{"compound": "tetragonal Rh2SmSi2", "space_group": "No. 139", "method": "r2SCAN", "unscreened plasma energy of free electrons [eV]": 4.30, "least unscreened plasma energy over polarisations [eV]": 3.69, "lowest plasmon [eV]": 2.69, "width of clear window above plasmon [eV]": 0.00, "plasmonic quality −ε1/ε2 at 633 nm": 0.15, "sunlight absorbed by an opaque piece [%]": 43}
{"compound": "Sn", "space_group": "P6/mmm", "method": "r2SCAN", "permittivity at 633 nm (ε1)": -35, "permittivity at 633 nm (ε2)": 38}
{"compound": "Os3Be17", "space_group": "Im-3", "method": "r2SCAN", "states at the Fermi level per eV per atom of its element (Os 5d)": 0.36}
{"compound": "C4H13GaN2", "space_group": "P-1", "method": "r²SCAN+rVV10", "electron density of states mass [m_e]": 0.70, "effective density of conduction states at 300 K [per cm³]": 1.5e+19, "distance to the next conduction band [eV]": 1.10, "hole mass [m_e]": 4.7, "hole density of states mass [m_e]": 6.6, "effective density of valence states at 300 K [per cm³]": 4.3e+20}
{"compound": "monoclinic C6H8Ag5N3O11S2", "space_group": "No. 12", "method": "r²SCAN+rVV10", "hole mass (at 3° from c) [m_e]": 1.6, "hole mass (at 3° from the normal to the bc plane) [m_e]": 7.5}
{"compound": "hexagonal Co6LaSi6", "space_group": "No. 191", "method": "r2SCAN", "electrons per atom (filled shells, Si 3p)": 2.8, "band centre from the Fermi level (filled shells, Si 3p) [eV]": -4.24}
{"compound": "tetragonal Zn2FeMn", "space_group": "No. 99", "method": "r2SCAN", "magnetic moment [μB per atom]": 1.6}
{"compound": "monoclinic Sc6SbP2Se3", "space_group": "No. 12", "method": "r2SCAN", "reflectance (450 nm) [%]": 32, "reflectance (550 nm) [%]": 30, "reflectance (633 nm) [%]": 30, "reflectance (650 nm) [%]": 30}
{"compound": "La2ScTiS6", "space_group": "P21/c", "method": "r2SCAN", "electron effective mass [electron masses]": 2.60}
{"compound": "monoclinic CoBa2TeO6", "space_group": "No. 12", "method": "r²SCAN+U", "electron density of states mass [m_e]": 0.46, "effective density of conduction states at 300 K [per cm³]": 7.7e+18, "distance to the next conduction band of its spin [eV]": 0.43, "hole mass [m_e]": 9.1, "hole density of states mass [m_e]": 7.6, "effective density of valence states at 300 K [per cm³]": 5.2e+20}
{"compound": "orthorhombic AlScSr2S5", "space_group": "No. 36", "method": "r2SCAN", "field gradient Vzz (Sc) [×10²¹ V/m²]": 1.08, "field gradient's asymmetry (Sc)": 0.50, "quadrupole coupling size (Sc) [MHz]": 5.76, "highest NQR line (Sc) [MHz]": 1.20, "field gradient Vzz (Al) [×10²¹ V/m²]": -1.56, "field gradient's asymmetry (Al)": 0.81}
{"compound": "monoclinic TaAlBaO5", "space_group": "No. 15", "method": "r2SCAN", "field gradient Vzz (Ba) [×10²¹ V/m²]": 19.2, "field gradient's asymmetry (Ba)": 0.33, "quadrupole coupling size (Ba) [MHz]": 110, "highest NQR line (Ba) [MHz]": 55.9, "field gradient Vzz (Al) [×10²¹ V/m²]": -0.65, "field gradient's asymmetry (Al)": 0.58}
{"compound": "B2SO6", "space_group": "Ibam", "method": "r2SCAN", "mean Bader basin volume (B) [Å³]": 1.2, "mean Bader basin volume (S) [Å³]": 3.2, "mean Bader basin volume (O) [Å³]": 13.5}
{"compound": "CrRhO4", "space_group": "I41md", "method": "HSE06", "calculated band gap [eV]": 0.0}
{"compound": "monoclinic Ba3Se2S", "space_group": "No. 15", "method": "r²SCAN+rVV10", "bulk over shear modulus": 1.73, "longitudinal sound speed [km/s]": 3.97, "transverse sound speed [km/s]": 2.26, "mean sound speed [km/s]": 2.52, "Debye temperature [K]": 229, "minimum lattice thermal conductivity [W/(m K)]": 0.44}
{"compound": "tetragonal Ga3Ir4Co", "space_group": "No. 139", "method": "r2SCAN", "bulk modulus [GPa]": 250}